DFT results

With HSE06@PBE, we obtain for rutile ZnF2 in P42/mnm (+3% uniaxial strain along [001]) a theoretical energy band gap of 5.84 eV. As measured, unstrained ZnF2 (P42/mnm) has a band gap of 7.0 eV.
With HSEsol, we obtain for ScBN$_2$ in P3m1 (pressure: 5 GPa) a theoretical energy band gap of 2.96 eV.